Computed values

formula	system	functional	remark	elastic constant C44 [GPa]	elastic constant C55 [GPa]	elastic constant C66 [GPa]
polar orthorhombic (Pca21) HfO2 with La on 6.25% of the cation sites and compensating vacancies on 1.56% of the O sites, with the dopants filling adjacent cation planes in turn, normal to the polar phase's c axis	stress-free, Hf30La2O63 cell, single domain, axis 1 the long one and 3 along the polarization as counted from fluorite	DFT (LDA)	not checked against measurements	89	92	126
polar Pca2₁ phase of ZrO2 with 6.25 cat.% Sn	(111) film at -2% biaxial strain, one quasi-random Zr30Sn2O64 cell, single domain, axis 1 the long one and 3 along the polarization as counted from fluorite	DFT-r2SCAN	not checked against measurements	89	90	130
Pca2₁ HfO2 with Y on 3.12% and V on 3.12% of the cation sites	stress-free, one quasi-random Hf30YVO64 cell, single domain, axis 1 the long one and 3 along the polarization as counted from fluorite	DFT-HSE06	not checked against measurements	89	70	116
HfO2 (polar orthorhombic Pca2₁) doped with La on 12.5% of the cation sublattice and charge-balanced by vacancies on 3.12% of O sites	(001) film at +2% biaxial strain, one quasi-random Hf28La4O62 cell, single domain, axis 1 the long one and 3 along the polarization as counted from fluorite	r2SCAN+rVV10	not checked against measurements; the polar phase is strongly distorted	73	46	69
Hf0.75Zr0.25O2 (polar orthorhombic Pca2₁) doped with Ca on 3.12% of the cation sublattice and charge-balanced by vacancies on 1.56% of O sites	stress-free, one quasi-random Hf23Zr8CaO63 cell, single domain, axis 1 the long one and 3 along the polarization as counted from fluorite	DFT-PBEsol	not checked against measurements	84	82	118
polar orthorhombic (Pca21) Hf0.5Zr0.5O2 with Sc on 12.5% of the cation sites and W on 6.25% of the cation sites	stress-free, one quasi-random Hf13Zr13Sc4W2O64 cell, single domain, axis 1 the long one and 3 along the polarization as counted from fluorite	DFT (LDA)	not checked against measurements	87	88	126
polar orthorhombic (Pca21) Hf0.5Zr0.5O2 with Ti on 12.5% of the cation sites	(001) film at -2% biaxial strain, one quasi-random Hf14Zr14Ti4O64 cell, single domain, axis 1 the long one and 3 along the polarization as counted from fluorite	DFT-r2SCAN	not checked against measurements	90	92	141
Hf0.25Zr0.75O2 (polar orthorhombic Pca2₁) doped with Mg on 3.12% of the cation sublattice and charge-balanced by vacancies on 1.56% of O sites	stress-free, one quasi-random Zr24Hf7MgO63 cell, single domain, axis 1 the long one and 3 along the polarization as counted from fluorite	DFT-r2SCAN	not checked against measurements	82	76	114
Hf0.75Zr0.25O2 (polar orthorhombic Pca2₁) doped with Gd on 6.25% of the cation sublattice and charge-balanced by vacancies on 1.56% of O sites	stress-free, one quasi-random Hf23Zr7Gd2O63 cell, single domain, axis 1 the long one and 3 along the polarization as counted from fluorite	r2SCAN+rVV10	not checked against measurements	89	84	121
Pca2₁ HfO2 with La on 3.12% and P on 3.12% of the cation sites	stress-free, one quasi-random Hf30LaPO64 cell, single domain, axis 1 the long one and 3 along the polarization as counted from fluorite	DFT-r2SCAN	not checked against measurements	89	75	115